DFT results

formula; symmetry; theory; remark; theoretical electronic band gap [eV]; lab value
IrMoTi2; P4/mmm; DFT (r2SCAN); -; 0.00; -
La2Ti2O7; C2/m; DFT (r2SCAN); -; 4.58; La2Ti2O7 (P21): optical gap 4.0 eV
RhGeSbO6; P-31c; DFT (r2SCAN); -; 1.33; -
Na3La2PrTe6; C2/m; r2SCAN+rVV10; 4f levels left out; 1.65; -
AlCrHf; Amm2; hybrid DFT (HSE06); -; 0.00; -
InTlLiCl6; P312; hybrid DFT (HSE06); -; 0.54; -
Sn8Pt2Ni; P-1; DFT (r2SCAN); -; 0.00; -
Ca3TbTi4O12; Pm; r2SCAN+U; 4f levels left out; 0.00; -